Calculated properties

crystal & case & method & remark & log10 of the equilibrium fractional coverage by the intact molecule at 250 °C, ignoring reactions \\
\hline
amorphous HfO$_2$ with 6.7 OH/nm² & (cyclopentadienyl)trimethoxohafnium adsorbed on a full inhibitor layer of butanethiol (bound by BuSH + OH* → C4H9S* + H2O; 3.3 per nm²), in-plane cell area 1.19 nm², pressure of the gas 10 Pa & transition-state theory on rev-vdW-DF2//r2SCAN+rVV10 & not checked against measurements; one patch of a glass that a learned potential made; with estimated vibrations & -9.1 \\